* monoclinic VSCl (space group C2/m): r2SCAN+D4 bulk modulus 32 GPa
* cubic PdSe2 (palladium diselenide) (space group Pa-3), (100) face: RPBE E_ads(H) from RPBE 0.46 eV, E_ads(S) from RPBE 0.71 eV, RPBE adsorption energy of H relative to that of S -0.25 eV
* Sc12ZrAl3 (space group P4/mmm): r²SCAN net magnetization 0.14 μB/atom
* Sc2TeS2 (space group Immm): r²SCAN D_calc 3.71 g/cm^3, signed distance to the hull of all other phases (positive above) 20 meV/atom, atomization energy per atom 5.17 eV per atom